We ran DFT (PBEsol) on the neutral point defect Vac_Al (11-fold site) in Ir₂CoAl₄ (R-3m, #166) (28-atom cell) and found that its DOS near E_F (about ±0.4 eV) is 0.592 states/eV per atom.
When a (100)-oriented slab of CePd₂Si₂ (about 8 Å thick, with La for the outermost Ce) is calculated with r2SCAN meta-GGA (remark: doubtful), the workfunction is 3.86 eV.
We ran r2SCAN+D3(BJ) on TiSn3S7Se (Pm) and found that its V/N is 22.6 Å³ per atom.
We ran r2SCAN meta-GGA on the (100) CaAu₂GaAl surface (I-4m2, #119) (8.3 Å film) and found that its mean NN distance is 2.668 Å, its film thickness (nucleus to nucleus) is 6.549 Å and its minimum atomic pair distance r_min is 2.523 Å.
We ran r2SCAN meta-GGA on the neutral point defect Vac_Ga in Sr₃TaGa₂O₉ (P-3m1, #164) (30-atom cell) and found that its average outward movement of the atoms coordinating the defect site is 0.097 Å and its displacement d_max of the most displaced host atom is 0.157 Å.
When the (101) Rh₅Al surface (P4/mmm, #123) (10.6 Å film) is calculated with HSE06 hybrid DFT, the computed band-gap energy is 0.00 eV.
We ran r2SCAN+rVV10 on the (001) surface of Ti5Co6Ni (Immm) (11.8 Å film) and found that its DOS near E_F (about ±0.2 eV) is 0.831 states/eV per atom.
When the neutral point defect Vac_Ni in TaRh₂Ni (P4/mmm, #123) (32-atom cell, from the pure elements) is calculated with HSE06 hybrid DFT (remark: doubtful: it includes the strain energy of another functional's geometry), the energy of formation is 2.29 eV.
We ran PET-OMat-S (machine-learned potential) on CaCuIn (P-62m, #189) and found that its formation energy is -0.30 eV/atom.
We ran DFT-LDA on YCo₂Si₂ (I4/mmm, #139) (remark: doubtful: it includes the strain energy of another functional's geometry) and found that its formation energy is -0.94 eV/atom.
When Ba₄Hf₂ZrTiS₁₂ (I4mm, #107) is calculated with r2SCAN meta-GGA (remark: doubtful: the cell and its end members may not have kept one structure), the alloy formation enthalpy from the P4mm parent compounds Ba₂HfTiS₆ and Ba₂HfZrS₆ is 5.186 meV/atom.
When the (11-20) Hf₃VAl₂C₂ surface (P3m1, #156) (6.3 Å film) is calculated with HSE06 hybrid DFT, the DOS near E_F (about ±0.2 eV) is 0.414 states/eV per atom.
When a (110)-oriented slab of GaSnBi (about 12 Å thick, with Al for the outermost Ga) is calculated with DFT (PBEsol), the mean NN distance is 2.977 Å, the vertical height h between the lowest and highest atoms is 9.690 Å and the substituent–host NN distance in the slab is 2.895 Å.
When Ce₄N₂Se₃ (C2/c, #15) is calculated with r2SCAN meta-GGA, the DOS near E_F (about ±0.4 eV) is 0.731 states/eV per atom, the spin polarization ratio near the Fermi energy is 83.35 % and the maximum atom-resolved spin moment is 0.914 μ_B.
We ran SOGGA on Li₂NbF₆ (P-31m, #162) (remark: doubtful: it includes the strain energy of another functional's geometry) and found that its formation energy is -2.93 eV/atom.
When the point defect Sn_Nb (site 1 of 3) in Nb₆CN₅ (P-6m2, #187) (1 in 24) is calculated with HSE06 hybrid DFT (remark: doubtful: it includes the strain energy of another functional's geometry), the energy of substitution is 5.61 eV.